Computed values

We ran LDA on Ni replacing Ir in Pt3Ir (Pm-3m) (substitution level 1/8) and found that its electronic DOS in a window of about ±0.4 eV centered on the Fermi energy is 1.472 states/eV per atom.
We ran HSE12s on a neutral Y monovacancy (13-fold site) in In2RhY6 (P-62m) (27-site supercell) and found that its electronic DOS in a window of about ±0.4 eV centered on the Fermi energy is 1.019 states/eV per atom.
We ran PBEsol on Zn replacing Cu (site 2 of 2) in Cu6Mg6Ca (C2/m) (substitution level 1/12) and found that its electronic DOS in a window of about ±0.4 eV centered on the Fermi energy is 0.405 states/eV per atom.
We ran r²SCAN on AlRh2W (P4/mmm) and found that its electronic DOS in a window of about ±0.4 eV centered on the Fermi energy is 0.350 states/eV per atom, its Voigt–Reuss–Hill shear modulus is 154.1 GPa, its Hill Young's modulus E_H is 386.9 GPa, its second-order elastic constant C11 is 521.0 GPa, its second-order elastic constant C12 is 109.5 GPa and its second-order elastic constant C13 is 178.2 GPa.
We ran HISS on GaCrTaC (P-3m1) and found that its electronic DOS in a window of about ±0.4 eV centered on the Fermi energy is 0.324 states/eV per atom.
We ran HSE06 on Ag3AuY2 (P4mm) and found that its electronic DOS in a window of about ±0.4 eV centered on the Fermi energy is 0.290 states/eV per atom.
When a neutral Pd vacancy (10-fold site) in Pd5Sn7 (I4mm) (36-atom cell) is calculated with r²SCAN, the electronic DOS in a window of about ±0.4 eV centered on the Fermi energy is 0.356 states/eV per atom.
When ZnAuCa4 (P4/mmm) is calculated with vdW-DF-C09, the electronic DOS in a window of about ±0.4 eV centered on the Fermi energy is 0.760 states/eV per atom.